We ran transition-state theory on HSE06-D3(BJ)//r2SCAN+rVV10 on tricarbonyl(trimethylenemethane)ruthenium adsorbed on a full inhibitor layer of ethanol (bound by EtOH + OH* → C2H5O* + H2O; 4.7 per nm²), less one molecule per cell, on amorphous Ta₂O₅ with 4.7 OH/nm² (cell footprint 1.27 nm², gas pressure set to 10 Pa) (remark: not checked against measurements; one patch of a glass that a learned potential made; the slab has a lower form; with estimated vibrations) and found that its log10 θ_mol,eq (fractional, non-reactive) at 250 °C is -7.6.

We ran r2SCAN+rVV10 on the band of the wag of NH2 bonded to Al (mixed with the torsion of NH2 bonded to Al; motion of the slab's own bonds; the 3rd highest in wavenumber of 3 such; 6 modes per cell) on AlN(0001), with NH2 on three in four of the top Al atoms and NH3 on the rest (1.0 nm² cell) (remark: the slab has an unscreened polarization field) and found that its harmonic wavenumber of the lowest mode in the band is 560 cm^-1 and its highest harmonic frequency in the band is 630 cm^-1.

We ran HSE06 on r2SCAN geometries on a Zn atom (bonded to 4 O; 3.30 Å from the defect) at an O vacancy holding two H (charge +2; as one H on metal and a hydroxyl; the missing O was bonded to 1 In and 3 Zn; nearest metals Zn at 1.9 Å, Zn at 2.2 Å, In at 2.3 Å, Zn at 2.8 Å and Zn at 3.1 Å) in amorphous ternary oxide containing indium and zinc in a mole ratio of 1 to 5 (remark: such values missed their lab check; a learned potential made the glass) and found that its ⁶⁷Zn quadrupole coupling C_Q (eQV_zz/h) is 26.0 MHz.

When the reaction Al* + 3 F* + 3 HBr(g) → Al vacancy + AlBr3(g) + 3 HF(g) at a top Al atom (originally bonded to 5 F) on amorphous-state AlF₃ (1.39 nm² surface cell) is calculated with r2SCAN+rVV10 (remark: this method missed its lab check on which materials etch; one site of one small amorphous model), the ΔE_overall per atom removed is 5.06 eV.

When the formation of Mo(PF₃)₃* and PF₃* from Mo(PF₃)₄* on (101̄1)-oriented hexagonal MoSi₂ with a terminating Si layer is calculated with RPBE//rev-vdW-DF2, the forward activation barrier from the adsorbed reactant is 0.83 eV.

We ran PBE0-D3(BJ)/SMD//B3LYP-D4 on the aqueous cleavage of the Si-N bond of Si(OH)3-NHSiH3 (a cluster model of silicon nitride) by water (helped by NH4⁺) (3 added explicit waters, c(etchant) = 1 mol/L, along the associative path) (remark: this method missed its lab check) and found that its Gibbs energy change ΔG for forming the prereaction complex from the separated reactants at 25 °C is 15.0 kJ mol⁻¹, its activation free energy ΔG‡ from the isolated reactants to TS1 at 25 °C (H transfer with formation of the Si-O bond) is 66.9 kJ mol⁻¹, its free-energy difference at 25 °C (first intermediate, an adduct, minus separated reactants) is 60.7 kJ mol⁻¹, its relative Gibbs energy of TS2 (2 H transfers, 25 °C, separated reactants = 0) is 57.2 kJ mol⁻¹, its ΔG(IM2) relative to isolated reactants (adduct, T = 25 °C) is 28.1 kJ mol⁻¹ and its ΔG(TS3, Si–N cleavage) vs. separated reactants at 25 °C is 35.8 kJ mol⁻¹.

When the gas-phase dissociation HfH(iPr)3 → HfH(iPr)2 + iPr is calculated with ωB97M-V//ωB97X-D3(BJ) (remark: not checked against measurements), the dissociation energy at 0 K is 3.25 eV.

When an In atom (bonded to 5 O at 2.03 to 2.31 Å) in amorphous ternary oxide containing indium and gallium in a mole ratio of 1 to 1 (defect-free, melt-quenched sample 4) is calculated with DFT-r2SCAN (remark: such values missed their lab check, which had only other elements; a learned potential made the glass), the ¹¹⁵In NMR quadrupolar coupling parameter C_Q is -365 MHz and the η_Q is 0.46.

We ran ωB97X-D3(BJ) on the activated complex through which MoBr₄ and Si₂H₆ exchange ligands in the gas phase to form MoHBr₃ and SiH₃SiH₂Br (via the spin-triplet route) and found that its d(Si–Br) of the forming bond is 2.60 angstrom and its forming-bond Si-Br Mayer BO is 0.48.

We ran rev-vdW-DF2 on r2SCAN+rVV10 geometries on one In atom on free-standing monolayer 1H-MoS₂ with one S vacancy in the top face, under 4% biaxial tensile strain (remark: not checked against measurements; assumes that the spin changes freely) and found that its crossing barrier from the upper face to the lower face, with the landed adatom as initial state is 4.45 eV and its crossing barrier from the lower face to the upper face, with the landed adatom as initial state is 4.28 eV.

We ran LAK on r2SCAN geometries on an O vacancy (charge +1; the missing O was bonded to 1 In, 1 Ga and 2 Zn; nearest metals Zn at 1.9 Å, Zn at 1.9 Å, Ga at 2.0 Å, In at 2.4 Å and In at 3.3 Å) in amorphous In-Ga-Zn-O (In:Ga:Zn = 2:3:1) (remark: not checked against measurements; a learned potential made the glass; the structure isn't a minimum in HSE06; this form is never the stable one in HSE06) and found that its square root of the second central moment of the full EPR spectrum due to In, Ga and H hyperfine interactions is 9.0 mT, its root-mean-square width of the entire electron spin resonance spectrum arising from indium, gallium and hydrogen hyperfine interactions (neglecting the nucleus that broadens it most) is 7.3 mT and its participation ratio P of the spin distribution (~170-atom cell, whole cell = 1) is 0.050.

When the reaction Ni(dmap)* → Ni* + dmap* on Si-terminated NiSi2(111) (dmap: 1-dimethylamino-2-propoxide) is calculated with harmonic transition-state theory on r2SCAN+rVV10//rev-vdW-DF2 (remark: the same calculation in rev-vdW-DF2 missed its lab check on barriers; no saddle was found on the path), the 200 °C forward rate constant, log10(k/s⁻¹) is 7.9, the 300 °C forward rate constant, log10(k/s⁻¹) is 9.1, the 400 °C forward rate constant, log10(k/s⁻¹) is 10.0 and the base-10 logarithm of the per-site reverse rate constant in s⁻¹ at 300 °C and unit coverages is 10.5.